Calculated properties

monoclinic hafnia (space group P21/c, No. 14), oxygen–titanium defect pair (O_i–Ti_Hf), charge +1, spin 1/2, about C1 symmetry, nucleus: O with 3 Hf at 2.04 to 2.13 Å and 1 O at 2.33 Å, 2.33 Å from the atom with the most spin; PBEsol on HSE06 geometries; isotropic hyperfine interaction with the oxygen-17 nucleus -16.3 MHz; anisotropic part b of the ¹⁷O hyperfine interaction (A∥ = a_iso + 2b) -15.9 MHz; oxygen-17 quadrupole coupling constant (QCC) 0.97 MHz; atomic spin population (Voronoi partitioning) 0.098 electrons